Relaxed structures from a DFT study of interstitial C near the interface of Al2O3 on 4H-SiC(0001)

They can include metastable forms and reference structures, such as a clean host or a free molecule. Learned potentials proposed many of the starting structures, and made any amorphous part.

A periodic cell (Al50C76H4O81Si75, charge +1, net moment 1 μB), relaxed in r2SCAN:
286
Lattice="11.0974 0 0 -0.4268 11.0892 0 0.2194 0.2714 24.2736" pbc="T T T"
C 8.167 0.78 0.123
C 10.311 3.06 0.221
C 7.3 3.728 0.219
C 4.267 4.42 0.177
C 6.474 6.637 0.224
C 0.427 8.19 0.209
C 5.577 9.61 0.184
C 0.044 0.073 0.297
C 5.161 1.496 0.315
C 3.416 7.492 0.273
C 8.668 8.897 0.256
C 2.575 10.458 0.285
C 2.2 2.318 0.379
C 1.278 5.215 0.374
C 9.447 5.96 0.429
Si 6.473 0.247 0.802
Si 8.592 2.501 0.792
Si 5.593 3.25 0.839
Si 4.728 6.169 0.761
Si 6.881 8.38 0.789
Si 0.444 1.822 0.883
Si 7.717 5.429 0.902
Si 1.691 6.995 0.863
Si 3.911 9.186 0.895
Si 0.86 9.878 0.884
Si 8.986 10.664 0.855
Si 3.478 1.053 0.982
Si 2.624 4.035 1.002
Si 9.902 7.679 0.984
Si 10.691 4.719 1.051
C 6.455 0.274 2.726
C 8.587 2.498 2.73
C 4.723 6.202 2.706
C 6.894 8.415 2.713
C 3.458 1.035 2.829
C 0.478 1.781 2.783
C 5.588 3.245 2.751
C 7.719 5.448 2.791
C 1.737 6.942 2.775
C 9.869 7.682 2.841
C 3.877 9.18 2.774
C 0.901 9.903 2.779
C 9.009 10.645 2.758
C 2.605 4.001 2.851
C 10.705 4.716 2.885
Si 1.742 0.535 3.418
Si 9.856 1.28 3.393
Si 6.878 2.005 3.363
Si 3.9 2.765 3.434
Si 8.983 4.211 3.43
Si 6.005 4.971 3.385
Si 3.035 5.735 3.414
Si 8.148 7.179 3.403
Si 5.173 7.923 3.354
Si 2.173 8.666 3.406
Si 10.286 9.416 3.414
Si 7.302 10.138 3.373
Si 4.33 10.886 3.408
Si 0.898 3.487 3.461
Si 0.047 6.453 3.457
C 1.747 0.529 5.317
C 9.859 1.275 5.303
C 6.87 2.004 5.279
C 3.89 2.749 5.323
C 0.901 3.482 5.344
C 8.996 4.219 5.321
C 6.008 4.968 5.289
C 3.033 5.713 5.313
C 0.045 6.443 5.338
C 8.147 7.182 5.298
C 5.164 7.92 5.27
C 2.175 8.658 5.304
C 10.288 9.41 5.305
C 7.296 10.134 5.279
C 4.312 10.879 5.301
Si 6.445 0.277 5.909
Si 3.46 1.02 5.928
Si 0.469 1.757 5.936
Si 8.567 2.498 5.923
Si 5.601 3.243 5.923
Si 2.612 3.983 5.939
Si 10.708 4.716 5.944
Si 7.715 5.46 5.922
Si 4.742 6.201 5.924
Si 1.753 6.935 5.943
Si 9.854 7.682 5.925
Si 6.867 8.411 5.912
Si 3.885 9.149 5.918
Si 0.898 9.886 5.927
Si 9 10.633 5.909
C 6.433 0.268 7.796
C 3.459 1.013 7.824
C 8.56 2.494 7.822
C 5.6 3.241 7.817
C 2.611 3.973 7.836
C 10.712 4.712 7.838
C 7.726 5.46 7.808
C 4.742 6.194 7.818
C 1.751 6.919 7.829
C 9.856 7.681 7.805
C 6.863 8.405 7.802
C 3.876 9.145 7.815
C 0.902 9.872 7.821
C 8.996 10.629 7.8
C 0.473 1.752 7.854
Si 8.125 0.757 8.425
Si 5.172 1.512 8.442
Si 2.209 2.252 8.443
Si 10.256 2.993 8.423
Si 9.426 5.965 8.443
Si 8.564 8.9 8.437
Si 5.586 9.627 8.446
Si 10.708 11.083 8.408
Si 7.296 3.756 8.46
Si 4.322 4.471 8.456
Si 1.331 5.198 8.47
Si 6.451 6.68 8.459
Si 3.457 7.417 8.453
Si 0.465 8.14 8.454
Si 2.604 10.379 8.463
C 8.101 0.747 10.308
C 5.165 1.52 10.319
C 9.449 5.978 10.312
C 3.446 7.4 10.344
C 0.472 8.127 10.349
C 8.563 8.914 10.319
C 5.573 9.608 10.337
C 10.715 11.079 10.332
C 2.198 2.242 10.428
C 10.244 2.97 10.364
C 7.304 3.774 10.375
C 4.311 4.456 10.352
C 1.335 5.173 10.375
C 6.462 6.668 10.353
C 2.597 10.383 10.374
Si 0.459 1.736 10.587
Si 8.492 2.459 10.898
Si 3.872 9.11 10.945
Si 8.962 10.634 10.903
Si 6.392 0.238 10.967
Si 3.507 1 11.025
Si 5.6 3.241 10.955
Si 2.627 3.986 11.014
Si 10.703 4.741 10.95
Si 7.787 5.512 11.037
Si 4.754 6.188 10.96
Si 1.752 6.892 10.987
Si 9.844 7.7 10.969
Si 6.858 8.393 10.995
Si 0.904 9.829 10.97
O 8.301 2.35 12.539
O 10.635 4.745 12.531
H 4.717 6.172 12.45
O 9.08 10.784 12.528
O 6.199 0.192 12.579
O 5.58 3.219 12.611
O 1.835 6.851 12.648
O 9.723 7.892 12.62
O 6.895 8.263 12.594
O 3.759 9.159 12.589
O 0.811 9.627 12.607
O 3.673 1.049 12.694
O 2.77 3.975 12.695
O 8.062 5.672 12.675
H 0.751 1.018 12.954
Al 4.334 10.665 13.45
Al 8.111 7.48 13.586
Al 9.316 1.163 13.66
Al 4.019 2.89 13.745
Al 9.343 4.365 13.66
Al 1.953 8.475 13.732
Al 10.198 9.409 13.704
Al 6.898 2.54 13.834
C 0.712 0.819 14.05
O 10.208 2.727 14.022
Al 2.579 5.441 13.962
O 10.686 0.17 14.464
O 7.784 3.911 14.591
O 8.699 8.971 14.608
O 2.81 10.055 14.594
O 7.882 1.136 14.668
O 5.375 2.14 14.709
O 3.987 4.515 14.78
O 2.839 7.104 14.763
O 0.41 8.691 14.794
Al 0.597 2.835 14.962
O 1.261 4.533 14.952
O 2.974 1.933 15.145
O 9.802 5.383 15.063
O 5.194 10.425 15.107
Al 2.212 0.327 15.179
O 7.607 6.89 15.249
Al 7.025 0.192 15.828
Al 7.906 5.218 15.798
Al 0.175 5.533 16.001
Al 3.896 9.62 16.092
Al 4.586 1.6 16.189
Al 8.145 8.47 16.227
Al 4.492 4.523 16.473
Al 2.849 7.211 16.522
O 10.978 2.43 16.56
Al 0.383 8.636 16.604
O 0.697 10.867 16.566
O 1.001 6.915 16.699
O 6.302 4.478 16.785
O 4.555 8.027 16.841
O 2.329 8.934 16.861
O 7.351 10.086 16.898
O 3.398 11.196 16.898
O 6.281 1.407 16.957
O 9.712 8.538 17.147
O 4.172 2.952 17.302
O 8.932 5.128 17.325
O 3.274 5.614 17.317
Al 0.272 1.051 17.601
O 0.371 4.713 17.641
Al 6.811 2.959 17.71
Al 10.034 3.615 17.725
O 7.309 7.496 17.722
Al 1.925 10.499 17.881
O 8.528 2.656 18.058
Al 5.646 7.804 18.232
O 1.901 1.198 18.404
Al 1.883 5.226 18.435
Al 8.672 6.541 18.37
O 9.701 11.24 18.527
O 0.594 9.153 18.59
Al 3.334 2.219 18.663
Al 7.105 10.352 18.68
O 5.535 9.516 18.892
Al 9.903 9.169 18.971
O 10.68 2.587 19.145
O 2.389 3.635 19.26
Al 9.156 1.476 19.375
O 6.186 3.489 19.386
O 9.841 7.311 19.431
O 2.706 10.052 19.36
O 4.623 1.205 19.503
O 5.374 6.486 19.529
O 7.387 0.847 19.552
O 8.183 9.351 19.604
O 1.676 6.49 19.699
Al 4.318 10.492 19.714
O 8.158 5.552 19.76
Al 1.784 8.454 19.826
Al 6.499 5.148 19.951
Al 1.016 2.86 20.104
Al 5.936 2.073 20.471
O 3.399 8.17 20.586
Al 9.439 6.323 20.924
O 10.206 9.744 20.937
O 1.513 1.392 21.047
Al 4.418 6.915 21.073
O 9.626 1.212 21.185
O 0.636 4.2 21.17
Al 1.489 5.83 21.435
Al 8.522 9.209 21.398
Al 11.154 0.295 21.49
O 1.366 9.096 21.514
O 4.519 10.348 21.468
O 4.416 2.577 21.606
O 3.409 5.492 21.604
O 8.276 7.424 21.705
O 7.205 2.352 21.808
O 6.454 5.166 21.785
O 11.015 6.859 21.752
O 5.726 7.898 21.868
O 9.237 4.711 22.023
Al 3.024 9.34 22.047
O 7.278 10.383 21.967
Al 2.983 1.451 22.13
Al 8.272 0.963 22.378
Al 7.653 3.972 22.528
Al -0.002 8.536 22.535
Al 5.769 9.615 22.495
Al 3.924 4.079 22.615
Al 6.887 6.802 22.57
Al 10.826 4.202 22.732
O 2.736 10.964 23.036
O 0.37 0.353 23.146
O 3.497 8.025 23.116
O 9.371 9.155 23.114
O 2.593 2.822 23.18
O 1.219 5.244 23.218
H 5.354 1.76 23.494
H 9.718 6.278 23.615

A periodic cell (Al50C76H4O81Si75, charge +1, net moment 1 μB), relaxed in r2SCAN:
286
Lattice="11.0974 0 0 -0.4268 11.0892 0 0.2194 0.2714 24.2736" pbc="T T T"
C 8.171 0.786 0.113
C 10.316 3.066 0.219
C 7.304 3.733 0.214
C 4.27 4.425 0.172
C 6.475 6.644 0.221
C 0.43 8.195 0.203
C 5.579 9.617 0.174
C 0.049 0.079 0.287
C 5.163 1.503 0.31
C 3.419 7.496 0.263
C 8.67 8.903 0.252
C 2.578 10.463 0.282
C 2.204 2.323 0.373
C 1.282 5.222 0.377
C 9.449 5.966 0.425
Si 6.476 0.254 0.796
Si 8.596 2.507 0.789
Si 5.596 3.256 0.837
Si 4.729 6.175 0.759
Si 6.883 8.388 0.785
Si 8.99 10.671 0.85
Si 0.448 1.827 0.881
Si 7.719 5.436 0.901
Si 1.693 7.002 0.862
Si 3.914 9.192 0.89
Si 0.862 9.885 0.88
Si 3.48 1.059 0.979
Si 2.627 4.041 1
Si 9.904 7.686 0.981
Si 10.693 4.726 1.05
C 6.455 0.283 2.72
C 8.586 2.506 2.725
C 5.587 3.253 2.747
C 4.721 6.21 2.702
C 6.893 8.425 2.709
C 3.458 1.044 2.825
C 0.477 1.789 2.778
C 2.604 4.009 2.847
C 7.718 5.456 2.788
C 1.736 6.953 2.771
C 9.867 7.693 2.837
C 3.876 9.188 2.768
C 0.898 9.912 2.775
C 9.009 10.654 2.752
C 10.703 4.725 2.882
Si 5.171 7.932 3.35
Si 1.741 0.543 3.417
Si 9.855 1.288 3.393
Si 6.877 2.013 3.361
Si 3.898 2.773 3.433
Si 8.981 4.219 3.429
Si 6.003 4.979 3.383
Si 3.031 5.744 3.411
Si 8.146 7.189 3.402
Si 2.171 8.677 3.404
Si 10.283 9.426 3.415
Si 7.301 10.149 3.373
Si 4.329 10.896 3.406
Si 0.895 3.496 3.459
Si 0.044 6.464 3.455
C 1.742 0.54 5.311
C 9.854 1.285 5.299
C 6.865 2.013 5.274
C 3.885 2.76 5.32
C 0.894 3.493 5.339
C 8.99 4.228 5.318
C 6.004 4.976 5.286
C 3.026 5.725 5.309
C 0.038 6.456 5.333
C 8.142 7.194 5.297
C 5.16 7.932 5.264
C 2.17 8.672 5.301
C 10.28 9.423 5.307
C 7.292 10.149 5.281
C 4.308 10.892 5.3
Si 6.44 0.292 5.914
Si 3.451 1.033 5.928
Si 0.464 1.768 5.942
Si 8.562 2.505 5.925
Si 5.596 3.25 5.92
Si 2.603 3.994 5.939
Si 10.701 4.727 5.942
Si 7.712 5.468 5.92
Si 4.736 6.212 5.914
Si 1.743 6.949 5.939
Si 9.849 7.694 5.927
Si 6.862 8.425 5.91
Si 3.881 9.162 5.912
Si 0.89 9.901 5.93
Si 8.994 10.649 5.921
C 6.422 0.288 7.811
C 3.441 1.032 7.826
C 0.463 1.764 7.837
C 8.552 2.504 7.819
C 5.593 3.248 7.817
C 2.6 3.987 7.832
C 10.7 4.724 7.828
C 7.719 5.471 7.806
C 4.736 6.208 7.803
C 1.737 6.937 7.826
C 9.848 7.694 7.811
C 6.856 8.422 7.8
C 3.871 9.16 7.811
C 0.889 9.891 7.822
C 8.988 10.648 7.813
Si 8.118 0.778 8.444
Si 5.147 1.525 8.445
Si 10.26 2.993 8.437
Si 4.315 4.484 8.434
Si 9.421 5.975 8.446
Si 6.445 6.695 8.446
Si 3.447 7.427 8.432
Si 8.559 8.918 8.439
Si 5.582 9.645 8.443
Si 2.591 10.395 8.445
Si 10.705 11.117 8.445
Si 2.171 2.267 8.465
Si 7.294 3.763 8.456
Si 1.312 5.211 8.456
Si 0.454 8.166 8.459
C 8.083 0.77 10.349
C 10.237 2.984 10.318
C 4.319 4.478 10.324
C 9.437 5.99 10.324
C 6.452 6.687 10.335
C 3.434 7.412 10.321
C 8.549 8.922 10.322
C 5.567 9.63 10.344
C 10.706 11.1 10.338
C 5.126 1.533 10.357
C 2.167 2.277 10.42
C 7.295 3.78 10.376
C 1.312 5.193 10.363
C 0.46 8.153 10.372
C 2.589 10.395 10.362
Si 0.419 1.756 10.912
Si 8.525 2.494 10.906
Si 5.595 3.264 10.936
Si 10.675 4.72 10.941
Si 4.752 6.207 10.932
Si 3.868 9.118 10.905
Si 8.965 10.64 10.906
Si 6.366 0.259 10.984
Si 3.425 1.024 10.959
Si 2.628 4.026 10.965
Si 7.766 5.523 11.032
Si 1.736 6.904 10.954
Si 9.829 7.711 10.977
Si 6.85 8.401 10.991
Si 0.892 9.868 10.979
H 0.38 1.703 12.381
H 4.726 6.201 12.423
O 10.592 4.681 12.529
O 9.022 10.717 12.546
O 6.086 0.258 12.607
O 8.415 2.447 12.573
O 5.593 3.218 12.614
O 2.868 4.17 12.629
O 1.851 6.861 12.626
O 9.696 7.898 12.639
O 6.859 8.263 12.595
O 3.778 9.106 12.56
O 0.958 9.686 12.637
O 7.989 5.676 12.674
O 3.469 0.996 12.801
Al 4.346 10.546 13.523
Al 8.037 7.394 13.576
Al 2.134 8.414 13.638
C 2.31 1.089 13.715
Al 9.551 1.078 13.736
Al 4.085 3.178 13.71
Al 9.341 4.163 13.651
Al 9.984 9.432 13.703
Al 6.907 2.418 13.808
Al 2.573 5.524 13.916
O 10.345 2.652 14.111
O 2.39 2.313 14.37
O 10.372 11.087 14.449
O 7.954 1.055 14.595
O 7.76 3.798 14.614
O 8.576 8.903 14.63
O 2.869 9.889 14.601
Al 1.009 10.64 14.626
O 5.193 2.092 14.688
O 2.897 7.113 14.743
O 4.013 4.606 14.798
O 0.465 8.826 14.778
Al 0.738 2.975 14.944
O 1.282 4.685 14.935
O 9.778 5.257 15.05
O 5.241 10.427 15.144
O 7.595 6.8 15.261
Al 7.954 5.142 15.774
Al 6.743 11.186 15.793
Al 0.137 5.569 15.991
Al 3.906 9.588 16.105
Al 4.816 1.444 16.271
Al 8.122 8.376 16.259
O 11.147 2.441 16.548
Al 4.502 4.48 16.486
Al 2.862 7.188 16.508
O 0.692 10.72 16.515
O 0.992 6.95 16.619
Al 0.391 8.657 16.65
O 6.296 4.409 16.797
O 4.588 7.99 16.828
O 6.458 1.397 16.905
O 2.373 8.897 16.907
O 7.389 10.023 16.924
O 3.525 11.157 16.952
O 4.076 2.829 17.137
O 9.709 8.473 17.138
O 8.953 5.095 17.326
O 3.281 5.583 17.315
Al 0.308 0.955 17.47
O 0.398 4.748 17.621
Al 6.919 2.955 17.717
Al 10.119 3.594 17.718
O 7.309 7.448 17.739
Al 1.99 10.501 17.8
O 8.616 2.627 18.004
Al 5.648 7.786 18.242
O 1.902 1.137 18.316
Al 1.909 5.199 18.447
Al 8.677 6.494 18.378
O 9.731 11.251 18.477
Al 3.314 2.158 18.593
O 0.586 9.099 18.584
Al 7.126 10.34 18.693
O 5.55 9.505 18.893
Al 9.913 9.109 18.978
O 10.687 2.638 19.186
O 2.408 3.586 19.223
O 2.692 10.063 19.337
Al 9.214 1.471 19.352
O 6.209 3.472 19.36
O 9.842 7.27 19.433
O 7.422 0.856 19.518
O 4.641 1.205 19.458
O 5.372 6.47 19.534
O 8.205 9.335 19.604
O 1.701 6.474 19.694
Al 4.311 10.48 19.691
O 8.157 5.519 19.768
Al 1.8 8.461 19.807
Al 6.496 5.134 19.957
Al 1.034 2.857 20.117
Al 5.939 2.068 20.461
O 3.419 8.183 20.564
Al 9.445 6.301 20.934
O 10.221 9.721 20.932
O 1.541 1.374 21.02
Al 4.42 6.922 21.079
O 9.648 1.185 21.167
O 0.678 4.199 21.18
Al 1.504 5.835 21.439
Al 8.533 9.201 21.404
O 4.524 10.36 21.449
Al 11.177 0.276 21.477
O 1.379 9.088 21.504
O 4.43 2.571 21.592
O 3.42 5.49 21.601
O 11.026 6.854 21.747
O 8.284 7.413 21.704
O 7.219 2.349 21.791
O 6.458 5.158 21.787
O 5.737 7.904 21.858
O 7.285 10.383 21.949
O 9.255 4.7 22.02
Al 3.033 9.345 22.04
Al 2.998 1.446 22.123
Al 8.29 0.961 22.364
Al 7.665 3.966 22.526
Al 0.007 8.531 22.529
Al 5.774 9.623 22.485
Al 3.935 4.077 22.613
Al 6.89 6.8 22.57
Al 10.847 4.201 22.735
O 2.746 10.961 23.03
O 0.384 0.367 23.134
O 3.505 8.022 23.101
O 9.376 9.159 23.109
O 2.605 2.819 23.169
O 1.231 5.251 23.22
H 5.358 1.767 23.489
H 9.72 6.283 23.611

A periodic cell (Al50C76H4O81Si75, charge +2), relaxed in r2SCAN:
286
Lattice="11.0974 0 0 -0.4268 11.0892 0 0.2194 0.2714 24.2736" pbc="T T T"
C 8.176 0.77 0.128
C 10.321 3.046 0.228
C 7.313 3.717 0.226
C 4.277 4.409 0.183
C 6.484 6.628 0.231
C 0.444 8.173 0.219
C 8.687 8.887 0.245
C 5.585 9.603 0.175
C 0.059 0.063 0.29
C 5.172 1.488 0.316
C 3.43 7.474 0.264
C 2.588 10.443 0.287
C 2.206 2.304 0.383
C 1.288 5.199 0.375
C 9.457 5.949 0.428
Si 6.482 0.238 0.806
Si 8.603 2.491 0.801
Si 5.605 3.24 0.847
Si 4.739 6.158 0.768
Si 6.893 8.373 0.784
Si 0.455 1.809 0.891
Si 7.729 5.421 0.909
Si 1.707 6.978 0.868
Si 3.923 9.173 0.893
Si 0.873 9.869 0.887
Si 9.002 10.654 0.851
Si 3.49 1.042 0.983
Si 2.633 4.023 1.008
Si 9.913 7.668 0.989
Si 10.701 4.709 1.054
C 6.466 0.269 2.725
C 8.598 2.494 2.73
C 4.733 6.199 2.707
C 6.906 8.414 2.707
C 3.47 1.03 2.826
C 0.49 1.776 2.783
C 5.6 3.242 2.753
C 7.73 5.446 2.792
C 1.751 6.938 2.775
C 9.88 7.68 2.842
C 3.888 9.173 2.769
C 0.913 9.898 2.777
C 9.023 10.639 2.751
C 2.616 3.998 2.852
C 10.716 4.714 2.883
Si 1.755 0.531 3.418
Si 9.868 1.275 3.391
Si 6.89 2.001 3.364
Si 3.911 2.761 3.434
Si 8.994 4.209 3.429
Si 6.015 4.971 3.386
Si 3.046 5.733 3.416
Si 8.158 7.18 3.404
Si 5.184 7.922 3.354
Si 2.186 8.664 3.408
Si 10.299 9.415 3.415
Si 7.316 10.136 3.372
Si 4.341 10.881 3.408
Si 0.908 3.484 3.46
Si 0.06 6.451 3.458
C 1.76 0.531 5.31
C 9.872 1.276 5.292
C 6.882 2.005 5.275
C 3.902 2.751 5.319
C 0.911 3.485 5.336
C 9.006 4.224 5.314
C 6.017 4.976 5.289
C 3.044 5.719 5.313
C 0.059 6.449 5.338
C 8.157 7.192 5.298
C 5.174 7.928 5.271
C 2.188 8.664 5.307
C 10.302 9.415 5.305
C 7.31 10.138 5.277
C 4.323 10.88 5.299
Si 6.457 0.278 5.905
Si 3.469 1.023 5.926
Si 0.481 1.76 5.933
Si 8.584 2.499 5.912
Si 5.613 3.248 5.911
Si 2.622 3.987 5.931
Si 10.719 4.718 5.937
Si 7.728 5.468 5.912
Si 4.749 6.212 5.923
Si 1.766 6.943 5.945
Si 9.867 7.688 5.921
Si 6.874 8.42 5.913
Si 3.896 9.157 5.923
Si 0.912 9.896 5.931
Si 9.014 10.64 5.909
C 6.442 0.273 7.798
C 3.468 1.027 7.821
C 0.486 1.759 7.825
C 8.583 2.502 7.8
C 5.618 3.256 7.803
C 2.623 3.983 7.819
C 10.721 4.718 7.824
C 7.741 5.476 7.797
C 4.748 6.215 7.824
C 1.764 6.937 7.841
C 9.867 7.692 7.805
C 6.864 8.42 7.812
C 3.884 9.162 7.833
C 0.916 9.891 7.828
C 9.011 10.64 7.799
Si 8.14 0.775 8.404
Si 5.184 1.526 8.415
Si 2.197 2.261 8.446
Si 10.29 2.985 8.43
Si 7.329 3.764 8.423
Si 4.332 4.484 8.427
Si 1.336 5.202 8.441
Si 9.445 5.97 8.431
Si 0.473 8.166 8.448
Si 8.571 8.912 8.422
Si 10.726 11.117 8.428
Si 6.462 6.69 8.451
Si 3.468 7.443 8.47
Si 5.586 9.641 8.466
Si 2.613 10.403 8.47
C 8.114 0.772 10.29
C 5.193 1.547 10.295
C 10.279 2.973 10.327
C 7.353 3.788 10.332
C 4.337 4.478 10.326
C 1.338 5.179 10.345
C 9.465 5.986 10.311
C 6.47 6.678 10.349
C 8.556 8.918 10.306
C 10.719 11.104 10.323
C 2.201 2.273 10.374
C 3.449 7.442 10.402
C 0.476 8.156 10.358
C 5.559 9.631 10.4
C 2.603 10.431 10.413
Si 8.972 10.646 10.836
Si 6.418 0.279 10.949
Si 0.476 1.747 10.905
Si 8.556 2.483 10.864
Si 5.661 3.274 10.863
Si 2.64 3.994 10.94
Si 10.706 4.716 10.931
Si 1.733 6.886 10.928
Si 9.842 7.708 10.942
Si 3.51 1.093 10.972
Si 7.802 5.514 11.01
Si 4.768 6.201 10.955
Si 6.859 8.397 10.999
Si 3.842 9.168 11.034
Si 0.889 9.878 10.969
H 0.498 1.67 12.389
O 8.414 2.383 12.529
O 5.74 3.296 12.535
O 10.646 4.706 12.525
H 4.736 6.159 12.451
O 8.97 10.735 12.482
O 6.234 0.293 12.586
O 2.835 4.028 12.639
O 1.756 6.786 12.606
O 9.691 7.89 12.61
O 6.872 8.23 12.602
O 0.827 9.661 12.641
O 3.74 1.264 12.662
O 8.053 5.641 12.668
O 3.612 9.322 12.759
Al 4.345 10.89 13.438
Al 4.246 3.076 13.501
Al 9.359 4.282 13.638
Al 8.04 7.35 13.575
Al 1.875 8.3 13.585
Al 9.847 9.475 13.551
Al 9.452 1.129 13.657
Al 6.979 2.465 13.775
Al 2.552 5.39 13.925
O 10.271 2.678 14.078
O 10.19 11.075 14.429
O 7.936 1.069 14.604
O 5.356 2.134 14.616
O 7.81 3.836 14.594
O 8.593 8.85 14.615
O 3.978 4.444 14.741
O 2.827 7.073 14.688
O 2.488 10.942 14.655
O 0.544 8.86 14.84
O 1.734 1.595 14.92
Al 0.669 10.673 14.886
O 1.274 4.561 15.003
C 2.923 1.107 15.05
Al 0.515 2.94 15.096
O 9.816 5.324 15.059
O 5.065 10.515 15.157
O 7.555 6.779 15.257
Al 7.909 5.131 15.803
Al 6.677 11.25 15.795
Al 0.153 5.551 16.04
Al 4.702 1.455 16.148
Al 8.085 8.35 16.241
Al 4.489 4.446 16.443
Al 2.873 7.207 16.451
Al 4.148 9.611 16.461
O 10.896 2.413 16.628
O 1.019 6.954 16.643
Al 0.33 8.614 16.715
O 2.453 9.001 16.703
O 0.505 10.689 16.669
O 6.289 4.404 16.783
O 6.382 1.414 16.888
O 4.609 7.917 16.897
O 7.287 9.999 16.874
O 4.091 2.836 17.147
O 9.663 8.44 17.148
O 3.613 11.158 17.181
O 8.944 5.088 17.327
O 3.264 5.571 17.251
Al 0.202 1.027 17.677
Al 6.837 2.934 17.75
O 0.38 4.72 17.66
O 7.293 7.417 17.74
Al 10.038 3.601 17.794
Al 1.955 10.49 17.819
O 8.534 2.669 18.171
O 1.899 1.135 18.301
Al 5.662 7.715 18.326
Al 1.929 5.172 18.443
Al 8.667 6.488 18.392
O 9.617 11.185 18.542
Al 3.34 2.135 18.588
O 0.598 9.018 18.563
Al 7.104 10.303 18.684
O 5.494 9.487 18.834
Al 9.886 9.105 19.016
O 10.732 2.495 19.149
O 2.415 3.562 19.218
O 2.668 9.992 19.332
Al 9.125 1.431 19.426
O 6.141 3.46 19.389
O 9.841 7.252 19.443
O 7.366 0.793 19.535
O 4.598 1.201 19.531
O 5.361 6.439 19.591
O 8.139 9.258 19.606
O 1.702 6.436 19.693
Al 4.281 10.483 19.684
O 8.148 5.499 19.772
Al 1.781 8.403 19.843
Al 6.488 5.105 19.996
Al 1.05 2.826 20.122
Al 5.89 2.068 20.516
O 3.396 8.139 20.591
Al 9.446 6.276 20.947
O 10.191 9.732 20.871
O 1.542 1.341 21.017
O 9.629 1.185 21.202
O 0.656 4.165 21.166
Al 4.403 6.905 21.157
Al 1.505 5.791 21.444
Al 8.527 9.176 21.41
O 4.519 10.319 21.435
Al 11.162 0.257 21.49
O 1.354 9.079 21.518
O 4.422 2.558 21.636
O 3.408 5.455 21.618
O 11.038 6.829 21.744
O 8.295 7.389 21.721
O 7.212 2.331 21.799
O 6.465 5.139 21.814
O 5.751 7.889 21.869
O 9.258 4.675 22.021
Al 3.023 9.323 22.049
O 7.291 10.364 21.963
Al 2.983 1.425 22.143
Al 8.274 0.943 22.398
Al 7.669 3.946 22.546
Al 5.774 9.609 22.489
Al 3.924 4.054 22.643
Al 6.9 6.783 22.587
Al 0.027 8.475 22.574
Al 10.845 4.166 22.743
O 2.757 10.937 23.032
O 0.406 0.366 23.137
O 3.511 7.981 23.092
O 9.407 9.147 23.095
O 2.583 2.805 23.177
O 1.226 5.223 23.217
H 5.368 1.753 23.496
H 9.725 6.263 23.614
